## low-density non-crystalline InGaZnO₄ (mass density 5.53 g/cm³), O atom (neighbours Ga at 1.98 Å (which has 4 O), Zn at 2.01 Å (4 O), In at 2.09 Å (5 O), Zn at 2.22 Å (5 O); 2.31 Å from the defect) at an O vacancy holding one H (charge -1; as H on metal; the missing O was bonded to 2 In and 1 Ga; nearest metals In at 1.4 Å, In at 2.1 Å, Ga at 2.7 Å, Ga at 3.2 Å and Zn at 3.2 Å)
DFT (r2SCAN) results
remark: such values missed their lab check; a learned potential made the glass; it may ionize in a larger cell; metals trap two of the electrons, and in HSE06 such forms are almost never as stable as charge +1; the sign means little, as η is near 1
nuclear quadrupole coupling constant C_Q of ¹⁷O: 3.61 MHz
asymmetry parameter η of the electric field gradient tensor: 0.96